First-principles data

We ran r2SCAN on a neutral titanium-on-tin antisite in Ti2Sn intermetallic [I4/mmm] (calculated in a cell of 27 atoms) and found that its mean outward NN displacement Δr around the defect is 0.008 Å and its maximum host-atom displacement is 0.127 Å.
When the neutral barium vacancy in barium gold gallium silicide BaAu2GaSi [P4/nmm] (calculated in a cell of 30 atoms) is calculated with r2SCAN, the mean outward NN displacement Δr around the defect is -0.066 Å and the maximum host-atom displacement is 0.157 Å.
We ran r2SCAN on a neutral Ta-on-Na antisite in NaLiTa2S4 [P-3m1] (72-atom cell) and found that its mean outward NN displacement Δr around the defect is -0.134 Å and its maximum host-atom displacement is 0.138 Å.
When the neutral silicon vacancy (next to 2 Co, 4 Hf and 3 Zr) in hafnium zirconium cobalt silicide Hf2ZrCo2Si3 [Cmcm] (calculated in a cell of 48 atoms) is calculated with r2SCAN, the mean outward NN displacement Δr around the defect is -0.013 Å and the maximum host-atom displacement is 0.182 Å.